DFT results

N12 run on CoRb3H6 [Fm-3m] finished: VRH shear modulus G = 13.53 GPa, VRH Young's modulus = 33.80 GPa, second-order elastic constant C11 = 43.59 GPa, second-order elastic constant C12 = 11.80 GPa, second-order elastic constant C44 = 12.16 GPa
HSE06 hybrid DFT run on D03-ordered triiron aluminide (remark: doubtful: the cells may be in different spin or electronic states, so their differences needn't come from the stated change) finished: net spin moment = 2.1 μ_B/atom; vs expt.: saturation moment per atom 1.3 μB